Task: estimate the DFT-r2SCAN result for CuKSe [P63/mmc].
Answer: mean electron mass 0.14 m_e

Task: estimate the r2SCAN+rVV10 result for K5NaP2 [P63/mmc].
Answer: mean electron mass 0.19 m_e